Calculated properties

crystal; symmetry; system; theory; remark; result
Hf2Co3Ge(10-10) surface; P6_3/mmc; 4.3 Å thick; HSE06; -; density of states within about 0.2 eV of the Fermi level 0.588 states/eV per atom
TiFe2Co5; I4/mmm; (100) surface, 7.7 Å film; r2SCAN; doubtful; "density of states within about 0.2 eV of the Fermi level 0.618 states/eV per atom; spin polarisation near the Fermi level -25.00 %; largest spin moment on one atom 3.182 μB"